First-principles data

Within r²SCAN+rVV10, a Pnma PdSi(101)/Fm-3m CaO(100) stack (remark: this method failed a lab check: work of separation) is found to have a work of separation of 0.973 J/m².
a P63/mmc MnSb(10-10)/F-43m CuI(110) stack was studied in r²SCAN+rVV10 (remark: this method failed a lab check: work of separation), where its work of separation equals 0.763 J/m².
Within r²SCAN+rVV10, Fm-3m Pt(100) on P4/nmm SnO(001) (remark: this method failed a lab check: work of separation) is found to have a work of separation of 2.86 J/m².
an I41/a SrMoO4(001)/I41/a SrWO4(001) stack was studied in r²SCAN+rVV10, where its work of separation equals 1.36 J/m², its shortest distance across equals 2.56 Å and its interface dipole equals 0.00522 eV.